crystal, theory, remark, "electron mass in HSE06, in the heaviest direction [mₑ]"
weberite-type Pr3NbO7, DFT-HSE06, "or more, without spin-orbit coupling", 50
14H-carborundum, DFT-HSE06, or more, 50